Calculated properties

Within DFT (r2SCAN), Si on Hf's site near the interface of orthorhombic Hf0.5Zr0.5O2(100) on amorphous SiO2 (6.3 Å into the orthorhombic Hf0.5Zr0.5O2 from interface 1, at a site bonded to 7 O) (remark: one site in one model; involves a charge at which the stack's own anions bond to each other; the same calculation in HSE06 missed its lab check) is found to have a CTL (+2/0) relative to the o-Hf0.5Zr0.5O2 VBM of 0.32 eV.